DFT results

Formula & Case & Theory & Remark & ¹⁷O QCC (C_Q) [MHz] \\
\hline
amorphous In-Zn oxide (In:Zn = 1:3) & O atom (bonded to 2 In and 2 Zn; 2.80 Å from the defect) at an O vacancy with one H 2.1 Å away (charge -1; as H on metal; the missing O was bonded to 2 In and 2 Zn; the metals nearest to the vacant site are Zn at 1.7 Å, In at 2.0 Å, Zn at 2.3 Å, In at 2.6 Å and Zn at 2.6 Å) & HSE06 on r²SCAN geometries & such values missed their lab check; a learned potential made the glass; it may ionize in a larger cell; metals trap two of the electrons, and in HSE06 such forms are almost never as stable as charge +1 & 4.47 \\
In-Ga-Zn oxide (amorphous, 2:1:3 metal atomic ratio) & O atom (bonded to 2 In and 2 Zn; 3.85 Å from the defect) at an O vacancy (charge 0; the missing O was bonded to 3 In; nearest metals In at 1.9 Å, In at 2.0 Å, In at 2.6 Å, Ga at 2.7 Å and Ga at 3.2 Å) & LAK on r²SCAN geometries & such values missed their lab check; a learned potential made the glass & 1.54 \\